Simulation summary

| crystal | system | method | remark | result |
|---|---|---|---|---|
| surface decomposition of SiClF* to SiF* + Cl* on the Si termination of NiSi2(111) | - | harmonic transition-state theory on r2SCAN+rVV10//rev-vdW-DF2 | the same calculation in rev-vdW-DF2 missed its lab check on barriers | decadic logarithm of the forward rate coefficient in s⁻¹ at 200 °C 9.5; decadic logarithm of the forward rate coefficient in s⁻¹ at 300 °C 10.0; decadic logarithm of the forward rate coefficient in s⁻¹ at 400 °C 10.4; common logarithm of the rate constant of the back reaction in s⁻¹ per site, at 300 °C and unit coverages 8.5 |
| reaction Ta(N(CH3)2)4N* → Ta(N(CH3)2)4* + N* on N-terminated ε-TaN(10-11) | - | harmonic transition-state theory on optB88-vdW//rev-vdW-DF2 | the same calculation in rev-vdW-DF2 missed its lab check on barriers; the saddle has no imaginary mode on a rigid slab; the barrier may be too low, as DFT didn't follow the whole path | decadic logarithm of the forward rate coefficient in s⁻¹ at 200 °C -1.5; decadic logarithm of the forward rate coefficient in s⁻¹ at 300 °C 1.1; decadic logarithm of the forward rate coefficient in s⁻¹ at 400 °C 2.8; common logarithm of the rate constant of the back reaction in s⁻¹ per site, at 300 °C and unit coverages 5.6 |
| reaction ring-C6* → chain-C6* on Ru/Si-terminated CsCl-type RuSi(110) | chain-C6: a chain of bare carbon atoms, ring-C6: a ring of bare carbon atoms | harmonic transition-state theory on RPBE//rev-vdW-DF2 | the surface itself rearranges | decadic logarithm of the forward rate coefficient in s⁻¹ at 200 °C -2.0; decadic logarithm of the forward rate coefficient in s⁻¹ at 300 °C 0.8; decadic logarithm of the forward rate coefficient in s⁻¹ at 400 °C 2.7 |
| the reaction cyclo[CH(SiH)CHCHCHCH]* → cyclo[CH(Si)CHCHCHCH]* + H* on Si-terminated PtSi(011) (axes b < a < c) | - | harmonic transition-state theory on RPBE//rev-vdW-DF2 | - | decadic logarithm of the forward rate coefficient in s⁻¹ at 200 °C 9.0; decadic logarithm of the forward rate coefficient in s⁻¹ at 300 °C 9.8; decadic logarithm of the forward rate coefficient in s⁻¹ at 400 °C 10.3; common logarithm of the rate constant of the back reaction in s⁻¹ per site, at 300 °C and unit coverages 6.3 |
| the reaction Co(PF3)3* → Co(PF3)2* + PF3* on Co/Si-terminated CoSi(100) | - | harmonic transition-state theory on r2SCAN+rVV10//rev-vdW-DF2 | the same calculation in rev-vdW-DF2 missed its lab check on barriers; no saddle, as the path falls straight to the products; the slab's lower magnetic state isn't used | decadic logarithm of the forward rate coefficient in s⁻¹ at 200 °C 9.7; decadic logarithm of the forward rate coefficient in s⁻¹ at 300 °C 10.2; decadic logarithm of the forward rate coefficient in s⁻¹ at 400 °C 10.6 |
| surface step Mo(CH2CHCH2)4* + O* → Mo(CH2CHCH2)3(CH2CHCH)* + OH* on the (110) face of molybdenum | - | harmonic transition-state theory on r2SCAN+rVV10//rev-vdW-DF2 | the same calculation in rev-vdW-DF2 missed its lab check on barriers | log10 of the forward rate coefficient in s⁻¹ per surface site at 200 °C, for unit coverages of the reactants -2.5; log10 of the forward rate coefficient in s⁻¹ per surface site at 300 °C, for unit coverages of the reactants 0.0; log10 of the forward rate coefficient in s⁻¹ per surface site at 400 °C, for unit coverages of the reactants 1.8; common logarithm of the rate constant of the back reaction in s⁻¹ per site, at 300 °C and unit coverages -30.0 |
| Rh(C2H5)Cl2* → Rh(C2H4)Cl2* + H* on Al/Rh-terminated RhAl(110) | - | harmonic transition-state theory on RPBE//rev-vdW-DF2 | - | decadic logarithm of the forward rate coefficient in s⁻¹ at 200 °C 2.6; decadic logarithm of the forward rate coefficient in s⁻¹ at 300 °C 4.5; decadic logarithm of the forward rate coefficient in s⁻¹ at 400 °C 5.8; common logarithm of the rate constant of the back reaction in s⁻¹ per site, at 300 °C and unit coverages 3.7 |
| reaction Ni(CH2CHCH)(Cp)* → Ni(Cp)* + CH2CHCH* on Ni/Si-terminated NiSi(111) | - | harmonic transition-state theory on r2SCAN+rVV10//rev-vdW-DF2 | the same calculation in rev-vdW-DF2 missed its lab check on barriers | decadic logarithm of the forward rate coefficient in s⁻¹ at 200 °C 7.1; decadic logarithm of the forward rate coefficient in s⁻¹ at 300 °C 8.1; decadic logarithm of the forward rate coefficient in s⁻¹ at 400 °C 8.8; common logarithm of the rate constant of the back reaction in s⁻¹ per site, at 300 °C and unit coverages 1.1 |
| the reaction TiCpCl3* + Al(CH3)2Cl* → TiCpCl2* + Al(CH3)2Cl2* on Al-terminated Al3Ti(110) | - | harmonic transition-state theory on optB88-vdW//rev-vdW-DF2 | the same calculation in rev-vdW-DF2 missed its lab check on barriers; an adsorbate has partly split; only an estimate, as no saddle converged | log10 of the forward rate coefficient in s⁻¹ per surface site at 200 °C, for unit coverages of the reactants 11.7; log10 of the forward rate coefficient in s⁻¹ per surface site at 300 °C, for unit coverages of the reactants 11.5; log10 of the forward rate coefficient in s⁻¹ per surface site at 400 °C, for unit coverages of the reactants 11.4 |
| surface decomposition of TaF5* to TaF4* + F* on the Al termination of Al3Ta(110) | - | harmonic transition-state theory on r2SCAN+rVV10//rev-vdW-DF2 | the same calculation in rev-vdW-DF2 missed its lab check on barriers | decadic logarithm of the forward rate coefficient in s⁻¹ at 200 °C 11.4; decadic logarithm of the forward rate coefficient in s⁻¹ at 300 °C 11.7; decadic logarithm of the forward rate coefficient in s⁻¹ at 400 °C 11.9; common logarithm of the rate constant of the back reaction in s⁻¹ per site, at 300 °C and unit coverages 10.7; reactive sticking coefficient at 300 °C (log10) 0.0 |
| surface reaction Hf(NH2)I(ads) + H(ads) → Hf(NH2)(ads) + HI(ads) on Hf/N-terminated HfN(100) | - | harmonic transition-state theory on r2SCAN+rVV10//rev-vdW-DF2 | the same calculation in rev-vdW-DF2 missed its lab check on barriers; the program warned about an electronic state; close to its periodic image, so may depend on the cell's size; freeing the products takes more than this barrier; probably too high; only an estimate, as no saddle converged; a reactant or product has no intact minimum | log10 of the forward rate coefficient in s⁻¹ per surface site at 200 °C, for unit coverages of the reactants -17.6; log10 of the forward rate coefficient in s⁻¹ per surface site at 300 °C, for unit coverages of the reactants -12.1; log10 of the forward rate coefficient in s⁻¹ per surface site at 400 °C, for unit coverages of the reactants -8.2 |
| dissociation of adsorbed CH3O into adsorbed HCHO and H on Rh(111) | - | harmonic transition-state theory on RPBE//rev-vdW-DF2 | - | decadic logarithm of the forward rate coefficient in s⁻¹ at 200 °C 6.8; decadic logarithm of the forward rate coefficient in s⁻¹ at 300 °C 7.8; decadic logarithm of the forward rate coefficient in s⁻¹ at 400 °C 8.5; common logarithm of the rate constant of the back reaction in s⁻¹ per site, at 300 °C and unit coverages 7.1 |
| the reaction MoCl* → Mo* + Cl* on Si-terminated Mo5Si3(110) | - | harmonic transition-state theory on optB88-vdW//rev-vdW-DF2 | the same calculation in rev-vdW-DF2 missed its lab check on barriers | decadic logarithm of the forward rate coefficient in s⁻¹ at 200 °C -3.6; decadic logarithm of the forward rate coefficient in s⁻¹ at 300 °C -0.8; decadic logarithm of the forward rate coefficient in s⁻¹ at 400 °C 1.1; common logarithm of the rate constant of the back reaction in s⁻¹ per site, at 300 °C and unit coverages 5.2 |
| reaction cyclo[CCHCHCHCHCH]* → cyclo[CCCHCHCHCH]* + H* on Si-terminated TiSi(210) (axes b < c < a) | - | harmonic transition-state theory on rev-vdW-DF2 | this method missed its lab check on barriers | decadic logarithm of the forward rate coefficient in s⁻¹ at 200 °C 4.4; decadic logarithm of the forward rate coefficient in s⁻¹ at 300 °C 6.0; decadic logarithm of the forward rate coefficient in s⁻¹ at 400 °C 7.1; common logarithm of the rate constant of the back reaction in s⁻¹ per site, at 300 °C and unit coverages 8.0 |
| dissociation of adsorbed CH3NH into adsorbed CH2NH and H on Ru(10-15) | - | harmonic transition-state theory on optB88-vdW//rev-vdW-DF2 | the same calculation in rev-vdW-DF2 missed its lab check on barriers | decadic logarithm of the forward rate coefficient in s⁻¹ at 200 °C 7.5; decadic logarithm of the forward rate coefficient in s⁻¹ at 300 °C 8.4; decadic logarithm of the forward rate coefficient in s⁻¹ at 400 °C 9.1; common logarithm of the rate constant of the back reaction in s⁻¹ per site, at 300 °C and unit coverages 6.7 |
| Cl loss from SiClF2* to give SiF2* and Cl* on the Si-terminated (10-11) facet of hexagonal-phase MoSi2 | - | harmonic transition-state theory on RPBE//rev-vdW-DF2 | the saddle has no imaginary mode on a rigid slab | decadic logarithm of the forward rate coefficient in s⁻¹ at 200 °C 10.6; decadic logarithm of the forward rate coefficient in s⁻¹ at 300 °C 10.9; decadic logarithm of the forward rate coefficient in s⁻¹ at 400 °C 11.1; common logarithm of the rate constant of the back reaction in s⁻¹ per site, at 300 °C and unit coverages 7.4 |
| dissociation of adsorbed Mo(NH)Br2 into adsorbed MoNBr2 and H on Mo/N-terminated β-Mo2N(001) | - | harmonic transition-state theory on RPBE//rev-vdW-DF2 | a lower path, on which other bonds change too, may exist | decadic logarithm of the forward rate coefficient in s⁻¹ at 200 °C 1.8; decadic logarithm of the forward rate coefficient in s⁻¹ at 300 °C 4.0; decadic logarithm of the forward rate coefficient in s⁻¹ at 400 °C 5.5; common logarithm of the rate constant of the back reaction in s⁻¹ per site, at 300 °C and unit coverages -0.7 |
| the reaction CH3C(CH2)NC(CH3)NC(CH2)CH2* → CH3C(CH)NC(CH3)NC(CH2)CH2* + H* on Cu(111) | - | harmonic transition-state theory on r2SCAN+rVV10//rev-vdW-DF2 | the same calculation in rev-vdW-DF2 missed its lab check on barriers | decadic logarithm of the forward rate coefficient in s⁻¹ at 200 °C 2.6; decadic logarithm of the forward rate coefficient in s⁻¹ at 300 °C 4.4; decadic logarithm of the forward rate coefficient in s⁻¹ at 400 °C 5.6; common logarithm of the rate constant of the back reaction in s⁻¹ per site, at 300 °C and unit coverages 6.3 |
| formation of SiH2Br* and an adsorbed hydrogen atom from SiH3Br* on silicon-terminated C49-type TiSi2(021) (Miller indices for a < c < b) | - | harmonic transition-state theory on rev-vdW-DF2 | this method missed its lab check on barriers; the saddle has no imaginary mode on a rigid slab | decadic logarithm of the forward rate coefficient in s⁻¹ at 200 °C 12.5; decadic logarithm of the forward rate coefficient in s⁻¹ at 300 °C 12.4; decadic logarithm of the forward rate coefficient in s⁻¹ at 400 °C 12.4; common logarithm of the rate constant of the back reaction in s⁻¹ per site, at 300 °C and unit coverages 3.1; reactive sticking coefficient at 300 °C (log10) -1.1 |
| reaction Al(CH3)3* → Al(CH3)2* + CH3* on Al-terminated θ-CuAl2(001) precovered with 1.6 hfac per nm² | 1.83 nm² cell, hfac: hexafluoroacetylacetonate | harmonic transition-state theory on RPBE//rev-vdW-DF2 | the surface itself rearranges; the barrier may be far too high, as the path may not begin at the reactant's lowest pose; the layer rearranges into a higher form than its reference, and a lower one may exist; may be too fast, as any rise to the separated fragments isn't counted | decadic logarithm of the forward rate coefficient in s⁻¹ at 200 °C 4.1; decadic logarithm of the forward rate coefficient in s⁻¹ at 300 °C 5.3; decadic logarithm of the forward rate coefficient in s⁻¹ at 400 °C 6.2 |
| SiCl2SiCl3* → SiCl3* + SiCl2* on Si-terminated TaSi2(10-12) | - | harmonic transition-state theory on RPBE//rev-vdW-DF2 | - | decadic logarithm of the forward rate coefficient in s⁻¹ at 200 °C 3.8; decadic logarithm of the forward rate coefficient in s⁻¹ at 300 °C 5.3; decadic logarithm of the forward rate coefficient in s⁻¹ at 400 °C 6.4; common logarithm of the rate constant of the back reaction in s⁻¹ per site, at 300 °C and unit coverages 2.5 |
| the reaction HCOOH* → CHOH* + O* on Ir(211) | - | harmonic transition-state theory on optB88-vdW//rev-vdW-DF2 | the same calculation in rev-vdW-DF2 missed its lab check on barriers | decadic logarithm of the forward rate coefficient in s⁻¹ at 200 °C 5.0; decadic logarithm of the forward rate coefficient in s⁻¹ at 300 °C 6.2; decadic logarithm of the forward rate coefficient in s⁻¹ at 400 °C 7.0; common logarithm of the rate constant of the back reaction in s⁻¹ per site, at 300 °C and unit coverages 1.5; reactive sticking coefficient at 300 °C (log10) -0.8 |
| surface decomposition of SiHI* to SiI* + H* on the Si termination of CoSi2(111) | - | harmonic transition-state theory on optB88-vdW//rev-vdW-DF2 | the same calculation in rev-vdW-DF2 missed its lab check on barriers | decadic logarithm of the forward rate coefficient in s⁻¹ at 200 °C 5.8; decadic logarithm of the forward rate coefficient in s⁻¹ at 300 °C 7.1; decadic logarithm of the forward rate coefficient in s⁻¹ at 400 °C 8.1; common logarithm of the rate constant of the back reaction in s⁻¹ per site, at 300 °C and unit coverages 7.3 |
| CHCHCHCC* → CHCHCH* + C2* on Al-terminated RuAl(100) | - | harmonic transition-state theory on r2SCAN+rVV10//rev-vdW-DF2 | the same calculation in rev-vdW-DF2 missed its lab check on barriers; the barrier may be too low, as DFT didn't follow the whole path | decadic logarithm of the forward rate coefficient in s⁻¹ at 200 °C 2.3; decadic logarithm of the forward rate coefficient in s⁻¹ at 300 °C 4.3; decadic logarithm of the forward rate coefficient in s⁻¹ at 400 °C 5.7; common logarithm of the rate constant of the back reaction in s⁻¹ per site, at 300 °C and unit coverages 4.4 |